Computed values

Sc2GeSiO7 (C2/m), random alloy
functional: r²SCAN
mean nearest neighbour distances (Ge–O): 1.74 Å
mean nearest neighbour distances (Si–O): 1.63 Å

Zn(TaxSb1−x)2O6 (x = 0.25) (P42/mnm, tetragonal), random substitutional alloy
functional: r²SCAN
mean nearest neighbour distances (Ta–O): 1.99 Å
mean nearest neighbour distances (Sb–O): 1.99 Å

InxAl1−xP (x = 0.369) (F-43m, cubic), random substitutional alloy
functional: r2SCAN+rVV10
mean nearest neighbour distances (In–P): 2.53 Å
mean nearest neighbour distances (Al–P): 2.38 Å

Hf0.367Ti0.633S3 (P21/m), random alloy
functional: r2SCAN+rVV10
mean nearest neighbour distances (Hf–S): 2.61 Å
mean nearest neighbour distances (Ti–S): 2.53 Å